Simulation summary

## amorphous InGaZnO4 (cooled at 270 K/ps), H atom (neighbours Ga at 1.67 Å (which has 3 O), In at 1.88 Å (5 O); nearest O at 2.53 and 2.56 Å; H at 2.20 Å) at an O vacancy holding two H (charge 0; as two H on metals; the missing O was bonded to 1 In, 1 Ga and 2 Zn; nearest metals Ga at 1.8 Å, Zn at 2.0 Å, In at 2.2 Å, Zn at 2.3 Å and In at 3.6 Å)
HSE06 on r²SCAN geometries results
remark: such values missed their lab check, which had only other elements; a learned potential made the glass
quadrupole coupling C_Q of ²H: 0.091 MHz
field-gradient asymmetry η: 0.01